First-principles data

Formula	Symmetry	System	Theory	Surface formation energy [J/m²]
CaNbO3	#62	(100) surface	DFT-r2SCAN	1.4
Nb4FeP	I422	(211) surface	DFT-r2SCAN	2.4
CuNaTe2	#14	(10-4) surface	DFT-r2SCAN	0.2
Be3Pd	#139	(101) surface	DFT-r2SCAN	2.0